Sc2Cu2Bi in P4/mbm, #127 / r2SCAN+rVV10 / N(E) within ~0.4 eV of EF: 0.494 states/eV per atom
NbZn in P4/nmm, #129 / r2SCAN+D3(BJ)+SOC / N(E) within ~0.4 eV of EF: 0.790 states/eV per atom
MgMo4Ir5 in P4/mmm, #123 / DFT (PBEsol) (remark: doubtful) / N(E) within ~0.4 eV of EF: 0.656 states/eV per atom
CaPtPdAl2 in P4/nmm, #129 / DFT (r2SCAN) / N(E) within ~0.4 eV of EF: 0.459 states/eV per atom
VMo3Ga2C2 in P3m1 / HSE12s / N(E) within ~0.4 eV of EF: 0.465 states/eV per atom
Pd3Au4Cu in C2/m / DFT (r2SCAN) (remark: doubtful: the average over energy may be far from the value at the Fermi level itself, and can even change the other way) / N(E) within ~0.4 eV of EF: 0.457 states/eV per atom
La2IrPt3Ga4 in C222, #21 / rev-vdW-DF2 / N(E) within ~0.4 eV of EF: 0.565 states/eV per atom
Au4In3Sn3Sb2 in Cm, #8, neutral Sn on the In site (Sn_In) (site 3 of 3), cell size N_atoms = 36 / r2SCAN+SOC / N(E) within ~0.4 eV of EF: 0.376 states/eV per atom
TaHf2S4Se2 in Cm, #8 / r2SCAN+rVV10 / N(E) within ~0.4 eV of EF: 0.441 states/eV per atom
SrCaPd4In2 in P-6m2, #187, neutral Pd vacancy defect (Vac_Pd) (11-fold site), cell size N_atoms = 32 / HSEsol / N(E) within ~0.4 eV of EF: 0.401 states/eV per atom
6R-tantalum disulfide / optB88-vdW / N(E) within ~0.4 eV of EF: 0.529 states/eV per atom
BaNi3Ge2 in P63/mmc / hybrid DFT (HSE06) / N(E) within ~0.4 eV of EF: 0.452 states/eV per atom
L12 TiPt3, In dopant on a Ti site (In_Ti), 1 out of 8 / hybrid DFT (HSE06) / N(E) within ~0.4 eV of EF: 0.224 states/eV per atom
In6P2As3Sb in P3m1, #156, Sn dopant on a P site (Sn_P) (site 1 of 2), 1 out of 6 / DFT (r2SCAN) / N(E) within ~0.4 eV of EF: 0.424 states/eV per atom
Hf5Ga2N3 in R-3m, #166, neutral Hf interstitial (Hf_i), cell size N_atoms = 40 / DFT (r2SCAN) / N(E) within ~0.4 eV of EF: 0.356 states/eV per atom
V8Ga4BC3 in R3m, #160 / DFT (PBEsol) / N(E) within ~0.4 eV of EF: 0.520 states/eV per atom / excess enthalpy over a mechanical mixture of R3m V2GaC and R3m V2GaB: -5.865 meV per atom